Calculations on the reaction P-O + HF → P-F + H-O of one molecule with one P-O bond in phosphosilicate glass with one P to eight Si (modelled as Si32P4O74) (at one 1.58 Å bond picked for a low transition state, with the attacked P bonded to 4 O, and the leaving O to 2 P at an angle of 132° to the bond, at the transition state) with r2SCAN+rVV10 (remark: the glass is a bond-switching model; other bonds change too; the highest of 3 saddles; the H passes by way of another atom; a higher saddle may lie on the way) yield a P–O distance for the scissile bond (attacked to departing atom) of 2.43 Å, a distance between the attacked P and the F of the molecule of 1.55 Å, a separation of the migrating hydrogen from the molecule-derived fluorine of 3.25 Å and a distance d(O–H) between the leaving and transferred atoms of 1.45 Å.